CF2 on α-cristobalite SiO2(101) with 4.9 F/nm², coverage 0.61 per nm², intact
functional: ωB97M-V//r2SCAN+rVV10
remark: not checked against measurements; at best metastable, as a reacted form is lower in r2SCAN+rVV10
adsorption energy, defined as E(adsorbate/surface) − E(surface) − E(free adsorbate): -0.23 eV

adsorbed SiH4 on Si(111):OH with every surface Si site bearing one OH, coverage 0.87 per nm², intact
functional: r2SCAN+rVV10
remark: not checked against measurements; an idealized termination
adsorption energy, defined as E(adsorbate/surface) − E(surface) − E(free adsorbate): -0.20 eV